| formula | symmetry | case | functional | remark | electron effective mass [electron masses] |
|---|---|---|---|---|---|
| TaScCaBaO6 | F-43m | - | HLE16 | - | 0.73 |
| InSiTe3 | P-31m | 2D form, 1 layer | HSE06+D3 | - | 0.34 |
| Sn2O3 (tin sesquioxide) | R-3 | 2D form, 1 layer | rVV10 | - | 0.85 |
| HgCd4S3Se2 | Imm2 | - | TM | - | 0.08 |
| SiSbSe3 | R-3 | - | HSE06+D3(BJ) | - | 0.16 |
| CaSrNCl | R3m | - | r²SCAN | - | 0.57 |
| HgCdMgTe3 | Cm | - | r²SCAN | - | 0.10 |
| HgCd4S4Te | Imm2 | - | GGA-PBEsol | doubtful: the gap is so narrow that the bands may be inverted | 0.05 |